Calculated properties

crystal & system & theory & remark & ⁶⁷Zn quadrupole coupling C_Q (eQV_zz/h) [MHz] \\
\hline
a-InGaZnO$_{4}$ at a low density of 5.24 g/cm³ & Zn atom (bonded to 4 O; to 5 O without the defect; 2.24 Å from the defect) at an O vacancy holding one H (charge +1; as H on metal; the missing O was bonded to 2 In and 1 Zn; nearest metals In at 2.0 Å, In at 2.1 Å, Zn at 2.2 Å, Zn at 3.1 Å and Ga at 3.2 Å) & HSE06 on r²SCAN geometries & such values missed their lab check; a learned potential made the glass & 25.4 \\